Computed values

| Compound | Case | Functional | Remark | net areal density of Ir atoms added per cycle at 100 °C [atoms/nm²] | net areal density of Ir atoms added per cycle at 200 °C [atoms/nm²] | net areal density of Ir atoms added per cycle at 300 °C [atoms/nm²] | net areal density of Ir atoms added per cycle at 400 °C [atoms/nm²] |
|---|---|---|---|---|---|---|---|
| thermal Ir ALD on Ir(100) (Ir(hfac)(CO)$_2$/purge/O$_3$/purge) | doses: 10 Pa for 2 s then 100 Pa for 10 s, with 5 s purges, hfac: hexafluoroacetylacetonate | a mean-field microkinetic model on r2SCAN+rVV10//rev-vdW-DF2 (worse than guessing on published processes) | this model missed its lab check; the model has no sink for the precursor's carbon, so any that stays limits growth; no growth of Ir, with solid IrO2 favoured; that may be false, as this functional puts deposition too far uphill | 0.00 | 0.00 | 0.00 | 0.00 |